Computed values

Q: What does optB88-vdW give for a neutral interstitial C atom in orthorhombic PtSi (32-atom cell)?
A: The density of states N(E) averaged over approximately E_F ± 0.4 eV is 0.265 states/eV per atom.

Q: What does r2SCAN give for titanium antimonide (TiSb2) [I4/mcm, #140]?
A: The density of states N(E) averaged over approximately E_F ± 0.4 eV is 0.359 states/eV per atom.

Q: What does LDA give for a neutral Zr-site vacancy in zirconium phosphide (ZrP) [Fm-3m, #225] (32-atom cell)?
A: The density of states N(E) averaged over approximately E_F ± 0.4 eV is 0.448 states/eV per atom.

Task: estimate the PBE result for a 2D sheet of hafnium titanium selenide (HfTiSe4) (remark: doubtful).
Answer: density of states N(E) averaged over approximately E_F ± 0.4 eV 0.189 states/eV per atom

Task: estimate the PBEsol result for a neutral H-site vacancy in ε-TiH2 (under +1.6% of biaxial strain in the (001) plane, 24-atom cell).
Answer: density of states N(E) averaged over approximately E_F ± 0.4 eV 0.368 states/eV per atom

Task: estimate the PBEsol result for Al substituting for Sn (next to 3 Ge and 1 Sn) in Sn5Ge3Si2 [R3m, #160] (6.67% Al).
Answer: density of states N(E) averaged over approximately E_F ± 0.4 eV 0.142 states/eV per atom

Q: What does PBEsol give for Te [Pm-3m, #221]?
A: The density of states N(E) averaged over approximately E_F ± 0.4 eV is 0.574 states/eV per atom.

Q: What does r2SCAN give for iridium platinum nickel silicide (Ir2PtNiSi4) [Pm, #6]?
A: The density of states N(E) averaged over approximately E_F ± 0.4 eV is 0.188 states/eV per atom.

Q: What does LDA (VWN) give for Y2CH2 [P-3m1, #164]?
A: The density of states N(E) averaged over approximately E_F ± 0.4 eV is 0.193 states/eV per atom.

Task: estimate the PBE result for intermetallic Fe2Pt3PdNi2 [Cmmm, #65].
Answer: density of states N(E) averaged over approximately E_F ± 0.4 eV 0.923 states/eV per atom, spin polarisation near the Fermi level -49.15 % and largest atomic spin magnetic moment 3.221 Bohr magnetons

Q: What does r2SCAN+SOC give for thorium boride (ThB12) [Fm-3m, #225]?
A: The density of states N(E) averaged over approximately E_F ± 0.4 eV is 0.122 states/eV per atom.

Task: estimate the PBEsol result for BaPbGe2O6 [P4/mmm, #123].
Answer: density of states N(E) averaged over approximately E_F ± 0.4 eV 0.035 states/eV per atom